## TiSnO₄ (#65)
GW (G0W0 from r²SCAN) results
calculated band gap: 3.67 eV

## sillenite-type bismuth silicon oxide
DFT-HSE06 results
calculated band gap: 3.91 eV
measured: band gap 3.25 eV (298 K)

## Ba₆Bi₃Sb (#14)
DFT-HSE06 results
calculated band gap: 1.04 eV

## ordered CsI₀.₂Br₀.₈ (#71)
DFT-HSE06 results
calculated band gap: 5.01 eV